Computed values

1. Au3RhCl6 [R-3]: r2SCAN meta-GGA formation energy -0.5 eV per atom
2. BaAu [#194]: DFT (PBE) formation energy -0.7 eV per atom
3. Ho2LuNi2 [#12]: r2SCAN meta-GGA formation energy -0.4 eV per atom
4. ScFeP [#62]: r2SCAN meta-GGA formation energy -1.1 eV per atom
5. Sc2Al12H [#65], no spin: r2SCAN meta-GGA formation energy -0.2 eV per atom
6. YNb6Sn6 [#191]: r2SCAN meta-GGA formation energy -0.4 eV per atom
7. YThAu2 [#38]: r2SCAN meta-GGA formation energy -0.8 eV per atom
8. AcN [#225]: r2SCAN meta-GGA formation energy -1.3 eV per atom